First-principles data

According to HSE06+D3(BJ), a nanosheet of Sb2Se3 (diantimony triselenide) (space group P21/c) (2 layers) has a calculated band gap of 1.60 eV. As measured, bulk Sb2Se3 (Pnma) has a band gap of 1.2 eV (300 K). At the PBEsol+DMFT level, TiTaIr2 (space group P4/mmm) shows a calculated band gap of 0.00 eV.